Simulation summary

formula; space group; theory; remark; formation enthalpy [eV atom⁻¹]
HfNbInC; P-3m1; DFT-PBEsol; -; -0.64
NbRuIrCu; Pmmm; SevenNet-l3i5 (machine-learned potential); doubtful: it relaxed to a cell whose proportions differ from the given one's by over 8%; -0.23
Rb2AuCl; R-3m; DFT-PBEsol; -; -1.01
PbHgS2; P-3m1; DFT-r2SCAN; doubtful; -0.30